First-principles data

formula; case; functional; remark; estimated outward translational kinetic energy of emitted HfF4 far from the surface, given a recoil of 22.13 eV [eV]
fluorine-modified reconstructed m-HfO2(001), with O replaced by 2 F (11.4 per 100 Å²); recoil ejection of HfF from the surface, outward-normal kick to the whole HfF group incl. shared ligands, 3 Hf-O, 3 Hf-F and 1 F-Hf bonds to the surface, Hf 1.41 Å below the highest atom, 1.06 nm² cell, 0 K; r2SCAN molecular dynamics; "not checked against measurements; may be off, as the trajectory didn't conserve energy well"; 1.13